DFT results

diniobium pentoxide in Pmm2; MACE-MPA-0 (machine-learned potential); formation energy from the elements -2.7 eV/atom; vs expt.: Nb2O5 (phase not stated): formation enthalpy -454 kcal/mol (298 K)
diopside (calcium magnesium disilicate); PBEsol+D3(BJ) (remark: doubtful: it includes the strain energy of another functional's geometry); formation energy from the elements -3.0 eV/atom; vs expt.: formation enthalpy -3206.2 kJ/mol, or -3.323 eV/atom (diopside, 298 K)
Ti2MoCo in P4/mmm; PBE (remark: doubtful: it includes the strain energy of another functional's geometry); formation energy from the elements -0.2 eV/atom
HfVS4 in P-3m1; rev-vdW-DF2; formation energy from the elements -1.3 eV/atom
PdAuAgIn in F-43m; LDA; formation energy from the elements -0.3 eV/atom
InBAsSb in Pmm2; PBE (remark: doubtful: it includes the strain energy of another functional's geometry); formation energy from the elements 0.3 eV/atom
FePtNi in P3m1; PET-OMat-S (machine-learned potential); formation energy from the elements -0.1 eV/atom
GeSb2S4 in I-4m2; PBE; formation energy from the elements -0.1 eV/atom
Sc2InGaS6 in P-3m1; AM05; formation energy from the elements -1.1 eV/atom
Hf6TaSi7 in C2/m; PET-OMat-S (machine-learned potential); formation energy from the elements -0.5 eV/atom
AgSi2 in I4/mcm; PBEsol; formation energy from the elements 0.4 eV/atom
ordered In0.125Ga0.875Sb in P3m1; LAK (remark: doubtful: it includes the strain energy of another functional's geometry); formation energy from the elements -0.2 eV/atom
GeSi2C2 in R3m; PBEsol; formation energy from the elements 0.2 eV/atom
Al6N5P in Cm; r²SCAN+D3(BJ) (remark: doubtful: it includes the strain energy of another functional's geometry); formation energy from the elements -1.3 eV/atom
TiTaGeSi3 in C222; r2SCAN; formation energy from the elements -0.4 eV/atom
NaPb2S6I in Fm-3m; PBE; formation energy from the elements 0.3 eV/atom
LiNbO3 in Pna21; PBEsol; formation energy from the elements -2.7 eV/atom; vs expt.: LiNbO3 (hexagonal, R3c): formation enthalpy -1365.2 kJ/mol (298 K)
IrPt in R-3m; PBEsol; formation energy from the elements 0.1 eV/atom
zinc silicon nitride in P-6m2; vdW-DF; formation energy from the elements 0.2 eV/atom
Zr2Nb3N5 in R-3m; PBE; formation energy from the elements -1.3 eV/atom
FeB2O4 in C2/c; PBE+U; formation energy from the elements -2.5 eV/atom
Ti4TaC5 in I4/mmm; PBE (remark: doubtful: it includes the strain energy of another functional's geometry); formation energy from the elements -0.9 eV/atom
ZrMoN2 in P-3m1; LDA; formation energy from the elements -1.5 eV/atom
ordered Cs3Cd0.5Zn0.5Cl5 in I-42m; PET-OMat-S (machine-learned potential); formation energy from the elements -1.9 eV/atom
In2GaAlO6 in P-6m2; PBE+D3 (remark: doubtful: it includes the strain energy of another functional's geometry); formation energy from the elements -2.0 eV/atom
Li2ScTaRh4 in R-3m; PBE; formation energy from the elements -0.6 eV/atom
Hf2ZrV2Se10 in R3m; PBEsol; formation energy from the elements -0.8 eV/atom
ScAlO3 in R3c; RPBE; formation energy from the elements -3.1 eV/atom
Lu2Ni3Ge5 in Ibam; PBE; formation energy from the elements -0.6 eV/atom
KYHf2O6 in P4/mmm; PBE; formation energy from the elements -3.2 eV/atom
TmNiGe in Pnma; PBE; formation energy from the elements -0.8 eV/atom
Pd2CoNiGe2 in P-6m2; PBE (remark: doubtful: it includes the strain energy of another functional's geometry); formation energy from the elements -0.3 eV/atom